{"formula": "PdHfGe", "sg": "F-43m", "xc": "v2-sregTM", "theoretical smallest direct gap [eV]": 1.531}